Formula  Case  Method  Remark  Gallium 2p3/2 core-electron binding energy shift (ΔCEBE) from the same level in the substrate [eV]
a-InGaZnO₄ (6.9 OH/nm²)  surface Ga atom (bonded to 3 O, and to N of the adsorbate; 1.5 Å below the adsorbate-free surface's top heavy atom) beside the adsorbed product of the step O-SnMe(NMe2)2* + H2O → O-SnMe(NMe2)(OH)* + HNMe2 (earlier: SnMe(NMe2)3 binds at O-H and loses NMe2 as HNMe2), coverage 0.86 per nm²  HSE06 ΔSCF on r²SCAN+rVV10 geometries  its lab check passed, but had no case like this; one small patch, and a learned potential made the glass; the surface is metastable, as it has a lower form; the product may have lower forms  0.58